Calculated properties

At the DFT (PBEsol) level, AgYTe2 (Pmm2) shows a ΔE_f of -0.81 eV/atom.

At the r2SCAN meta-GGA level, Al2Si2O7 (C2/m) shows a ΔE_f of -3.12 eV/atom. Measurements on Al2Si2O7 (metakaolinite) find a formation enthalpy of -792.7 kcal/mol (298 K).

According to HSE06 hybrid DFT, Zr4In2CO (P-3m1) has a ΔE_f of -1.13 eV/atom.

At the DFT (PBEsol) level, Bi2MgO6 (C2/m) shows a ΔE_f of -1.14 eV/atom.

According to DFT-LDA, AuRbS2O8 (P-1) has a ΔE_f of -1.57 eV/atom.

According to DFT (PBEsol), Ge7S5Se2 (R-3m) has a ΔE_f of -0.27 eV/atom.

According to DFT-LDA, ordered Sr2Mg0.5Zn0.5AlIn2 (P1) has a ΔE_f of -0.44 eV/atom.

According to PET-OMat-S (machine-learned potential), D019 Ir3Mo has a ΔE_f of -0.36 eV/atom.

At the r2SCAN+D3(BJ) level, RbCsMgBr2Cl2 (I4mm) (remark: doubtful: it includes the strain energy of another functional's geometry) shows a ΔE_f of -2.23 eV/atom.

At the r2SCAN meta-GGA level, MoIrPt (I4mm) shows a ΔE_f of -0.27 eV/atom.

According to BEEF-vdW, Pt3Cs2Se4 (Fmmm) has a ΔE_f of -0.73 eV/atom.

According to MS-B86bl, RuBa2H6 (Fm-3m) has a ΔE_f of -0.54 eV/atom.